Calculated properties

We ran HSE03 on orthorhombic Ta13W3 [Amm2, no. 38] and found that its average DOS within approximately ±0.4 eV of the Fermi level is 0.999 states/eV per atom.

We ran r2SCAN+rVV10 on monoclinic SnCl2 (stannous chloride) [C2/m, no. 12] and found that its cell length a is 12.27 Å, its length of lattice vector b is 4.167 Å and its lattice parameter c is 9.522 Å.

When Sn replacing Zn (site 2 of 2) in triclinic CdHg2Zn2Te5 [P1, no. 1] (1 in 6) is calculated with PBEsol, the substitution energy is 0.9 eV.

We ran HSE06 on a tetragonal In3Ga2Sb5(100) slab [I-4m2, no. 119] (6.7 Å film) and found that its ionisation energy is 4.8 eV.

We ran rVV10 on a freestanding sheet of monoclinic TaMo4S10 [Cm, no. 8] (2 layers) and found that its computed electronic band gap is 0.0 eV.

We ran MS-PBEl on a cubic TiRh3(111) slab [Pm-3m, no. 221] (6.6 Å film) and found that its average DOS within approximately ±0.2 eV of the Fermi level is 1.105 states/eV per atom.

When N replacing O (site 3 of 4) in monoclinic SnGe3O8 [P2/m, no. 10] (1 in 32) is calculated with r2SCAN, the substitution energy is 4.3 eV.

We ran r2SCAN on C substituting for Zn in LiNbO3-type ZnTiO3 [R3c] (1 in 8) and found that its cell length a is 5.062 Å, its lattice parameter c is 13.86 Å, its ⟨d_NN⟩ (dopant site, 6-fold coordination) is 2.100 Å and its change in average atomic volume is -0.424 %.

When Pb replacing In (site 2 of 3) in monoclinic BiIn3Se6 [P21/m, no. 11] (1 in 12) is calculated with HSE06 (remark: doubtful: it includes the strain energy of another functional's geometry), the substitution energy is 1.1 eV.

When a neutral Pd-site vacancy in hexagonal ZrPd2Sb [P63/mmc, no. 194] (32-atom cell, from the pure elements) is calculated with r2SCAN, the formation energy E_f is 0.9 eV.

When a rhombohedral VMo2C2(11-20) slab [R-3m, no. 166] (5.9 Å film) is calculated with r2SCAN, the nearest-neighbor distance averaged over all atoms is 2.009 Å, the extent of the slab's atomic coordinates along the surface normal is 4.587 Å and the min. internuclear distance is 1.954 Å.

When orthorhombic BaSn2O3 [Cmcm, no. 63] is calculated with SCAN, the m_h* (harmonic average over directions) is 0.341 mₑ.